MACE-MPA-0 (machine-learned potential) gives B11 TiAg [P4/nmm] (+1.6% biaxial strain in the (110) plane, other dimensions held) a strain energy of 6.163 meV/atom and a mean in-plane stress σ$_{∥}$ (positive = tensile) of 3.327 GPa.
DFT (PBE) gives ZrSiC$_{2}$ [P3m1] (uniaxial [1-100] strain of +3%) a strain energy of 8.108 meV/atom and an axial stress under uniaxial loading (tensile positive) of 6.428 GPa.